DFT results

Calculations on P-site Ge in hexagonal BaAl2P2 (space group P6_3/mmc) (dopant: Ge, 25%) with DFT (PBE) yield a lattice constant a of 4.036 Å, a mean distance from the doped site to its 3 nearest neighbours of 2.492 Å and a change in volume per atom of 3.123 %.
Calculations on Fe substituting for Co in B20 CoSi (space group P213) (12.5% Fe) with DFT (PBEsol) yield a lattice constant a of 4.391 Å, a mean distance from the doped site to its 13 nearest neighbours of 2.512 Å and a change in volume per atom of 0.303 %.